First-principles data

AlGaN2 in No. 166, Va_Ga^{×} defect, 28 atoms per supercell, pure elements as reference / PBE / E_f 4.20 eV
(100)-oriented MoPt2-type VNi2 surface, 6.2 Å thin film / PBEsol / electron work function 4.49 eV
(110)-oriented TiGeSi surface in No. 22, 6.3 Å thin film / r2SCAN / calculated electronic band gap 0.00 eV
Ge3SSeTe in Cm, (010) surface, 4.0 Å film / PW91 / electron affinity 4.14 eV
(11-20)-oriented wurtzite beryllium selenide surface in No. 186, 11.0 Å thin film / PBE / average nearest-neighbor distance 2.198 angstrom / vertical distance between the film's topmost and bottommost nuclei 9.361 angstrom / minimum nearest-neighbour distance 2.147 angstrom
InBr3 in C2/m, sheet, 1 layer / PBE+D3(BJ) / calculated minimum direct band gap 2.956 eV
Ge3Si5 in No. 156 / HSE06 / calculated largest eigenvalue gap in the neighborhood of the Fermi level 0.907 eV / calculated highest occupied to lowest unoccupied eigenvalue gap 0.907 eV
monoclinic AlGaO3 / PBE / mean Ga–neighbor distance (4 nearest neighbors) 1.993 angstrom / mean Al–neighbor distance (4 nearest neighbors) 1.787 angstrom